Formula & System & Functional & Remark & Shift in adsorption energy vs. the clean surface (positive if weaker) [eV] \\
\hline
NH$_2$NH/Ru(10-15) with 1.8 EtCp nm⁻² preadsorbed & supercell area of 1.69 nm² & r2SCAN+rVV10//rev-vdW-DF2 & the same calculation in rev-vdW-DF2 missed its lab check on clean surfaces; the clean surface was searched harder than the layer; the clean surface's cell may differ in width & 0.23 \\
NiCp2 adsorbed on Ni/Si-terminated NiSi(111) precovered with 7.8 Ni per nm² & supercell area of 1.54 nm² & r2SCAN+rVV10//rev-vdW-DF2 & the same calculation in rev-vdW-DF2 missed its lab check on clean surfaces; an adsorbate's ring lies on the surface, and has nearly left its metal; it binds differently on the clean surface & -1.60 \\
Rh(MeCp) adsorbed on Rh(211) precovered with 5.6 O per nm² & supercell area of 1.07 nm² & r2SCAN+rVV10//rev-vdW-DF2 & the same calculation in rev-vdW-DF2 missed its lab check on clean surfaces; an adsorbate's ring lies on the surface, and has nearly left its metal; the search may have missed a lower arrangement of the layer; the slab's lower magnetic state isn't used; it binds differently on the clean surface & 0.61 \\
HCHO on PF$_3$/Ir(111) at a precoverage of 2.9 PF$_3$/nm² & supercell area of 1.03 nm² & rev-vdW-DF2 & this method missed its lab check on clean surfaces; an adsorbed state may be short-lived & 0.00 \\